DFT results

With HSE06 on r²SCAN geometries, we obtain for a Ga atom (bonded to 5 O; to 4 O without the defect; 3.84 Å from the defect) at interstitial H (charge -1; as a hydroxyl; nearest metals Ga at 2.4 Å, In at 2.8 Å, Ga at 2.9 Å, Ga at 3.1 Å and Ga at 3.4 Å) in In-Ga-O in the amorphous phase (In:Ga at. ratio 1:2) (remark: such values missed their lab check; a learned potential made the glass; metals trap two of the electrons, and in HSE06 such forms are almost never as stable as charge +1) a ⁷¹Ga quadrupole coupling constant (C_Q) of -28.3 MHz.
Calculations on a Ga atom (neighbours O at 1.95, 2.01, 2.01, 2.02 and 2.34 Å; H at 1.54 Å; nearest metal Ga at 2.94 Å; 1.54 Å from the defect) at an O vacancy holding one H (charge -1; as H on metal; the missing O was bonded to 3 Ga; nearest metals Ga at 1.7 Å, Ga at 1.7 Å, Ga at 2.0 Å, Ga at 3.3 Å and Ga at 3.3 Å) in glassy Ga₂O₃ with r2SCAN (remark: such values missed their lab check; a learned potential made the glass; metals trap two of the electrons) yield a ⁷¹Ga quadrupole coupling constant (C_Q) of -29.5 MHz and a quadrupolar asymmetry of 0.46.
With r2SCAN, we obtain for a Ga atom (bonded to 4 O; 2.78 Å from the defect) at interstitial H (charge -1; as H on metal; nearest metals Zn at 1.7 Å, In at 1.8 Å, Ga at 2.8 Å, In at 3.3 Å and In at 3.4 Å) in In-Ga-Zn oxide (amorphous, 4:1:1 metal atomic ratio) (remark: such values missed their lab check; a learned potential made the glass; usually not the lowest form at this charge) a ⁷¹Ga quadrupole coupling constant (C_Q) of 10.8 MHz and a quadrupolar asymmetry of 0.47.
With HSE06 on r²SCAN geometries, we obtain for a Ga atom (bonded to 5 O; 3.27 Å from the defect) at an O vacancy holding one H (charge -1; as H on metal; the missing O was bonded to 3 Ga; nearest metals Ga at 1.6 Å, Ga at 1.7 Å, Ga at 2.1 Å, Ga at 3.2 Å and Ga at 3.6 Å) in Ga-Zn-O in the amorphous phase (Ga:Zn at. ratio 5:1) (remark: such values missed their lab check; a learned potential made the glass; metals trap two of the electrons) a ⁷¹Ga quadrupole coupling constant (C_Q) of -15.6 MHz.
With r2SCAN, we obtain for a Ga atom (bonded to 5 O; to 4 O without the defect; 3.14 Å from the defect) at an O vacancy with one H 3.1 Å away (charge -1; as H on metal; the missing O was bonded to 2 Ga and 1 Zn; the metals nearest to the vacant site are In at 1.8 Å, Zn at 2.1 Å, Ga at 2.7 Å, In at 3.0 Å and Ga at 3.1 Å) in In-Ga-Zn oxide (amorphous, 1:1:2 metal atomic ratio) (remark: such values missed their lab check; a learned potential made the glass; it may ionize in a larger cell; metals trap two of the electrons, and in HSE06 such forms are almost never as stable as charge +1) a ⁷¹Ga quadrupole coupling constant (C_Q) of 17.1 MHz and a quadrupolar asymmetry of 0.20.
With HSE06 on r²SCAN geometries, we obtain for a Ga atom (bonded to 4 O; 3.25 Å from the defect) at an O vacancy with one H 2.2 Å away (charge -1; as H on metal; the missing O was bonded to 2 In and 1 Zn; the metals nearest to the vacant site are In at 1.6 Å, Zn at 1.7 Å, In at 2.4 Å, Ga at 3.3 Å and In at 3.5 Å) in amorphous In-Ga-Zn oxide (In:Ga:Zn = 3:1:1) (remark: such values missed their lab check; a learned potential made the glass; it may ionize in a larger cell; metals trap two of the electrons, and in HSE06 such forms are almost never as stable as charge +1; the sign means little, as η is near 1) a ⁷¹Ga quadrupole coupling constant (C_Q) of 22.8 MHz.
Calculations on a Ga atom (bonded to 4 O at 1.80 to 1.90 Å) in amorphous In-Ga-Zn oxide (In:Ga:Zn = 10:1:1) (defect-free, quenched sample 6) with r2SCAN (remark: such values missed their lab check; a learned potential made the glass; the sign means little, as η is near 1) yield a ⁷¹Ga quadrupole coupling constant (C_Q) of 11.8 MHz and a quadrupolar asymmetry of 0.92.
With r2SCAN, we obtain for a Ga atom (bonded to 4 O; 3.85 Å from the defect) at an O vacancy holding one H (charge +1; as H on metal; the missing O was bonded to 3 In; nearest metals In at 1.9 Å, In at 2.1 Å, In at 2.3 Å, In at 3.1 Å and Ga at 3.3 Å) in In-Ga-Zn oxide (amorphous, 2:1:1 metal atomic ratio) (remark: such values missed their lab check; a learned potential made the glass) a ⁷¹Ga quadrupole coupling constant (C_Q) of 11.8 MHz and a quadrupolar asymmetry of 0.30.
With r2SCAN, we obtain for a Ga atom (bonded to 4 O at 1.84 to 1.92 Å) in amorphous Ga-Zn oxide (Ga:Zn = 2:1) (defect-free, quenched sample 5) (remark: such values missed their lab check; a learned potential made the glass) a ⁷¹Ga quadrupole coupling constant (C_Q) of -12.9 MHz and a quadrupolar asymmetry of 0.82.
With HSE06 on r²SCAN geometries, we obtain for a Ga atom (bonded to 4 O; 3.84 Å from the defect) at an O vacancy holding one H (charge -1; as H on metal; the missing O was bonded to 4 Zn; nearest metals Zn at 1.8 Å, Zn at 1.9 Å, Zn at 2.1 Å, Zn at 2.1 Å and Ga at 3.5 Å) in In-Ga-Zn oxide (amorphous, 5:1:6 metal atomic ratio) (remark: such values missed their lab check; a learned potential made the glass; it may ionize in a larger cell; metals trap two of the electrons, and in HSE06 such forms are almost never as stable as charge +1) a ⁷¹Ga quadrupole coupling constant (C_Q) of 7.8 MHz.
Calculations on a Ga atom (bonded to 4 O; 3.00 Å from the defect) at an O vacancy (charge 0; the missing O was bonded to 1 Ga and 3 Zn; nearest metals Zn at 1.7 Å, Zn at 1.8 Å, Zn at 1.9 Å, Ga at 3.0 Å and Zn at 3.2 Å) in amorphous Ga-Zn oxide (Ga:Zn = 1:2) with HSE06 on r²SCAN geometries (remark: such values missed their lab check; a learned potential made the glass; includes a lasting rearrangement of the glass) yield a ⁷¹Ga quadrupole coupling constant (C_Q) of 19.2 MHz.
With r2SCAN, we obtain for a Ga atom (bonded to 5 O; 3.71 Å from the defect) at interstitial H (charge +1; as a hydroxyl; nearest metals Ga at 2.4 Å, Ga at 2.5 Å, Ga at 2.7 Å, Ga at 2.7 Å and In at 3.5 Å) in amorphous In-Ga oxide (In:Ga = 1:5) (remark: such values missed their lab check; a learned potential made the glass; includes a lasting rearrangement of the glass) a ⁷¹Ga quadrupole coupling constant (C_Q) of -20.9 MHz and a quadrupolar asymmetry of 0.40.
Calculations on a Ga atom (bonded to 3 O and 1 H; to 4 O without the defect; 1.45 Å from the defect) at an O vacancy holding one H (charge -1; as H on metal; the missing O was bonded to 2 Ga and 1 Zn; nearest metals Ga at 1.5 Å, Ga at 1.6 Å, Zn at 2.0 Å, Ga at 3.5 Å and Zn at 3.5 Å) in In-Ga-Zn oxide (amorphous, 1:3:2 metal atomic ratio) with HSE06 on r²SCAN geometries (remark: such values missed their lab check; a learned potential made the glass; metals trap two of the electrons, and in HSE06 such forms are almost never as stable as charge +1) yield a ⁷¹Ga quadrupole coupling constant (C_Q) of -16.3 MHz.
Calculations on a Ga atom (bonded to 5 O at 1.84 to 2.13 Å) in In-Ga-Zn oxide (amorphous, 3:2:1 metal atomic ratio) (no defects, quench #3) with r2SCAN (remark: such values missed their lab check; a learned potential made the glass) yield a ⁷¹Ga quadrupole coupling constant (C_Q) of -25.4 MHz and a quadrupolar asymmetry of 0.28.
Calculations on a Ga atom (bonded to 4 O; 2.49 Å from the defect) at interstitial H (charge +1; as a hydroxyl; nearest metals Ga at 2.5 Å, Ga at 2.5 Å, Zn at 2.6 Å, In at 2.7 Å and In at 2.7 Å) in In-Ga-Zn oxide (amorphous, 2:1:2 metal atomic ratio) with HSE06 on r²SCAN geometries (remark: such values missed their lab check; a learned potential made the glass; includes a lasting rearrangement of the glass; the sign means little, as η is near 1) yield a ⁷¹Ga quadrupole coupling constant (C_Q) of 10.3 MHz.
Calculations on a Ga atom (bonded to 5 O at 1.95 to 2.02 Å) in Ga-Zn-O in the amorphous phase (Ga:Zn at. ratio 1:1) (no defects, quench #5) with r2SCAN (remark: such values missed their lab check; a learned potential made the glass) yield a ⁷¹Ga quadrupole coupling constant (C_Q) of 16.7 MHz and a quadrupolar asymmetry of 0.11.